clean GaAs(110) surface, surface As atom (bonded to 3 Ga, and to Cl of the adsorbate; 0.4 Å below the adsorbate-free surface's top heavy atom) beside reacted Cl2 (split into Cl (on As) and Cl (on Ga)), areal coverage of 0.74 per square nanometer | HSE06 ΔSCF on r2SCAN+rVV10 geometries (remark: its lab check passed, but had no case like this; its calibration, in a metal, may not carry over; other products may be lower) | As 3d5/2 core ionization energy (relative to the vacuum level of the surface with no adsorbate, calibrated using one experimental peak) 46.97 eV